Simulation summary

At the WC level, TaNb₃ (space group No. 225) (remark: doubtful: it includes the strain energy of another functional's geometry) shows an alloy formation energy referenced to the Im3̄m phases of tantalum and niobium of -0.557 meV/atom.